Crystal; Space group; Case; Functional; Remark; Result
Ca2GaGeN; P21/m; electrons; r2SCAN with spin–orbit coupling; The undoped crystal's own electrons and holes change the coefficient by 10 μV/K or more up to 10¹⁹ per cm³ at 300 K, up to 10²⁰ at 600 K and up to 10²⁰ at 900 K, and the second set's often at heavier doping and lower temperature too. Those values, of which some even have their sign reversed, hang on the gap, and on giving electrons and holes the same relaxation time. r2SCAN usually makes a gap too narrow. HSE06 gives these bands a gap of 0.42 eV; "highest power factor over relaxation time (300 K) 13 ×10¹⁰ W/(m K² s); highest power factor over relaxation time (600 K) 28 ×10¹⁰ W/(m K² s); highest power factor over relaxation time (900 K) 39 ×10¹⁰ W/(m K² s)"
NbIrS4; Pmn21; electrons; HSE06 with spin–orbit coupling; -; "highest power factor over relaxation time (300 K) 14 ×10¹⁰ W/(m K² s); highest power factor over relaxation time (600 K) 28 ×10¹⁰ W/(m K² s); highest power factor over relaxation time (900 K) 41 ×10¹⁰ W/(m K² s)"
Ba3Sr9Al4O16F4; P422, no. 89; at 600 kelvin; r²SCAN; -; "cubic forces at classical thermal displacements percent of harmonic 21; four phonon percent of heat carrying phonons scattering 21; tunnelling percent of conductivity 44"
ZnBeTe2; Pmn21; holes; HSE06 with spin–orbit coupling; -; "highest power factor over relaxation time (300 K) 3.6 ×10¹⁰ W/(m K² s); highest power factor over relaxation time (600 K) 13 ×10¹⁰ W/(m K² s); highest power factor over relaxation time (900 K) 24 ×10¹⁰ W/(m K² s)"